Simulation summary

crystal, symmetry, system, functional, remark, computed band gap [eV], measured
orthorhombic Br₃CsPb, -, -, HSE06, -, 3.74, -
strontium lead telluride (SrPb₂Te₃), P-3m1, -, r²SCAN, -, 1.57, -
platinum iridium nickel silicide (PtIrNiSi₃), Pm, -, HSE06, -, 0.00, -
HfPt₂S₂Se₄, P3m1, (0001) in-plane biaxial strain of -0.8%, sX-LDA, -, 0.44, -
Mg5ZnSe5Te, P3, -, ωB97X, -, 7.61, -
MAX-phase AlNTi₂, -, "+1.6% uniaxial deformation along [0001], cell otherwise fixed", rSCAN, -, 0.00, "unstrained AlNTi2 (MAX phase, P63/mmc): band gap 0 eV (a metal, no gap)"
lutetium bismuth telluride (Lu₅BiTe₄), Immm, in the Lu₅BiSe₄ lattice, optB88-vdW, -, 0.00, -
tantalum molybdenum carbide (TaMoC₂), P-6m2, -, MN12-SX, -, 0.00, -
Br₄Cl₂CsLiTe, C2, under an applied pressure of 2 GPa, GLLB-SC, -, 4.03, -
AsPSnZn, I2₁2₁2₁, under uniaxial strain of +1.2% in the [100] direction, evGW@r2SCAN, -, 1.12, -
In-Bi compound InBi, P-6m2, under uniaxial strain of +2% in the [0001] direction, TM, doubtful: it relaxed to a cell whose proportions differ from the given one's by over 8%, 0.00, -
hexagonal BN, -, "+1.5% uniaxial deformation along [1-100], cell otherwise fixed", non-SCC DFTB+LJ (tight binding), -, 3.38, "unstrained BN (hexagonal, P63/mmc): band gap 5.8 eV (direct)"